Calculated properties

We ran B3LYP-D4/C-PCM with no outer waters on the CH₂N₅⁻ anion in water (singlet; ligand, in any protonation state: 5-aminotetrazolate) and found that its N–H distance for the bond involving the most positive hydrogen atom is 1.018 Å and its ZPE correction is 131.9 kJ/mol.

We ran B3LYP-D4/C-PCM with no outer waters on aqueous C6H18N4 (singlet; ligand, in any protonation state: triethylenetetramine) and found that its N–H distance for the bond involving the most positive hydrogen atom is 1.020 Å and its ZPE correction is 678.5 kJ/mol.

When the solute C₇H₆N₂ in liquid H2O (singlet, protonated at ring N; ligand, in any protonation state: benzimidazole) is calculated with B3LYP-D4/C-PCM with no outer waters, the N–H distance for the bond involving the most positive hydrogen atom is 1.017 Å and the ZPE correction is 311.4 kJ/mol.

When the solute C₃H₇NO₂ in liquid H2O (singlet, protonated at amine N; ligand, in any protonation state: β-alaninate) is calculated with B3LYP-D4/C-PCM with no outer waters, the N–H distance for the bond involving the most positive hydrogen atom is 1.027 Å and the ZPE correction is 287.7 kJ/mol.

When [MoO₃(C₂H₄NO₂)]- in aqueous media (distorted trigonal bipyramidal, singlet, ligand bound by 1 O on N and 1 carbonyl O, protonated at amide N; ligand, in any protonation state: acetohydroxamate) is calculated with B3LYP-D4/C-PCM with no outer waters, the N–H distance for the bond involving the most positive hydrogen atom is 1.020 Å, the ZPE correction is 201.3 kJ/mol and the molybdenum coordination number (CN) is 5.

When aqueous-phase NH₄⁺ (singlet) is calculated with B3LYP-D4/C-PCM with no outer waters, the N–H distance for the bond involving the most positive hydrogen atom is 1.029 Å and the ZPE correction is 127.9 kJ/mol.

When aqueous [Sn(NH3)5]²⁺ (roughly square pyramidal, singlet) is calculated with B3LYP-D4/C-PCM with no outer waters, the N–H distance for the bond involving the most positive hydrogen atom is 1.024 Å, the ZPE correction is 491.4 kJ/mol and the tin coordination number (CN) is 5.

We ran B3LYP-D4/C-PCM with no outer waters on the solute HNCS in liquid H2O (singlet, protonated at N; ligand, in any protonation state: thiocyanate) and found that its N–H distance for the bond involving the most positive hydrogen atom is 1.017 Å and its ZPE correction is 47.0 kJ/mol.

When aqueous [Cu(NH3)5]²⁺ (square pyramidal, doublet) is calculated with B3LYP-D4/C-PCM with no outer waters, the N–H distance for the bond involving the most positive hydrogen atom is 1.024 Å, the ZPE correction is 500.1 kJ/mol, the harmonic symmetric stretching wavenumber ν_s(Cu–ligand) is 389 1/cm and the copper coordination number (CN) is 5.